PW91 predicts that PdSi₂Ti (space group P2₁/m, monoclinic) has a density of states within about 0.2 eV of the Fermi level of 0.339 states/eV per atom.
PET-MAD-S 1.6+D3(BJ) (machine-learned potential) predicts that a 2D form of HfSe₄Zr (space group C2/m, monoclinic) (layer count 1) has a cleavage energy of 0.34 J/m2.
DFT (PBE) predicts that the (11-20) surface of SrCaSTe (space group R3m) (6.6 Å film) has a mean distance to the nearest neighbour of 2.904 Å, a distance between the film's outermost nuclei of 4.931 Å and a shortest distance between two atoms of 2.749 Å.
DFT (PBEsol) gives N₃Sc₂Y(101̄0) (space group P3̄m1, trigonal) (slab thickness = 11.3 Å) a work function of 3.65 eV.
r2SCAN meta-GGA predicts that the (110) surface of CuPN2 (space group I-42d) (4.6 Å film) has a mean distance to the nearest neighbour of 1.672 Å, a distance between the film's outermost nuclei of 4.082 Å and a shortest distance between two atoms of 1.538 Å.
DFT (PBEsol) gives Mg₂N₄SiSn (space group Pc, monoclinic) a volume of 12.2 Å³/atom.
DFT (PBE) gives Cs₂O₆S₂Zn (space group R3̄m, rhombohedral) (remark: doubtful: it relaxed to a cell whose proportions differ from the given one's by over 8%) a mean electron mass of 0.53 m_e.
DFT (PBEsol) predicts that a (111)-oriented film of Ir₃Nb (thickness ≈ 9 Å, Co substituted for the outermost Ir) has a net moment of 0.43 μB/atom.
HSE06 hybrid DFT gives a (101)-oriented film of AgO (thickness ≈ 8 Å, Se substituted for the outermost O) (remark: doubtful: this k-mesh is coarse for a metal) a work function of 5.22 eV.
r2SCAN+D3(BJ) gives SnSSe (space group Cm) a lattice constant a of 13.79 Å, a lattice constant b of 3.745 Å, a lattice constant c of 8.953 Å, a density of 5.142 g/cm³, a mean distance to the nearest neighbour of 2.614 Å and a β of the conventional cell of 105.7 °.
DFT (PBEsol) predicts that B₃InN₂P₂ (space group Cm, monoclinic) has a calculated band gap of 0.00 eV.
DFT (PBEsol) predicts that Hf₃N₆TiZr₂(100) (space group C2/m, monoclinic) (slab thickness = 9.5 Å) has a work function of 3.16 eV.